gas-phase dissociative ionization e⁻ + GeF4(NMe3) → GeF4⁺ + NMe3 + 2 e⁻ by PBE0-D3(BJ)//ωB97X-D3(BJ) (remark: not checked against measurements) → thermochemical threshold energy at 0 K 15.45 eV
dissociative (e,2e) reaction of gas-phase WS leading to S⁺ and atomic W by B2GP-PLYP-D3(BJ)//ωB97X-D3(BJ) (remark: not checked against measurements; includes a large, rough spin-orbit shift; a ground state's spin is unsure; spin-contaminated) → thermochemical threshold energy at 0 K 15.62 eV
reaction IrCl(PF3)2(g) + e⁻ → Ir(PF3)2⁻(g) + Cl(g) by r2SCAN-D4//ωB97X-D3(BJ) (remark: not checked against measurements) → thermochemical threshold energy at 0 K 1.86 eV
gas-phase dissociative electron attachment e⁻ + PH2(OtBu) → PH(OtBu) + H⁻ by ωB97M-V//ωB97X-D3(BJ) (remark: not checked against measurements) → thermochemical threshold energy at 0 K 2.48 eV
gas-phase dissociative electron attachment e⁻ + Zr(NH2)(NMe2) → Zr(NMe2)⁻ + NH2 by PBE0-D3(BJ)//ωB97X-D3(BJ) (remark: not checked against measurements; a ground state's spin is unsure) → thermochemical threshold energy at 0 K 3.77 eV
gas-phase dissociative electron attachment e⁻ + TiF2(NMe2) → TiF2 + NMe2⁻ by B2GP-PLYP-D3(BJ)//ωB97X-D3(BJ) (remark: not checked against measurements) → thermochemical threshold energy at 0 K 3.25 eV
gas-phase dissociative ionization e⁻ + SbCl2(SMe) → SbCl2⁺ + SMe + 2 e⁻ by CCSD(T)//ωB97X-D3(BJ) (remark: not checked against measurements) → thermochemical threshold energy at 0 K 10.81 eV
gas-phase electron-impact dissociative ionization Ir(N2) + e⁻ → Ir⁺ + N2 + 2e⁻ by B2GP-PLYP-D3(BJ)//ωB97X-D3(BJ) (remark: not checked against measurements; a ground state's spin is unsure) → thermochemical threshold energy at 0 K 9.90 eV